Simulation summary

Measurements on undoped MgTiO3 (R-3) find a band gap of 3.7 eV (298 K). At the HSE06 hybrid DFT level, the Mo_Ti defect in geikielite (magnesium titanate) in R-3 (1/8 substitution) shows a calculated largest spacing between adjacent energy levels near the Fermi level of 2.766 eV, a calculated energy gap between occupied and unoccupied states of 1.819 eV, a net spin magnetic moment per cell of 2 Bohr magnetons and a largest local spin magnetic moment μ_spin of 1.607 Bohr magnetons.
At the DFT-LDA level, the Al_Si defect in Y5Si3 in P6_3/mcm (1/12 substitution) (remark: doubtful: it includes the strain energy of another functional's geometry) shows an energy of substitution of 1.3 eV.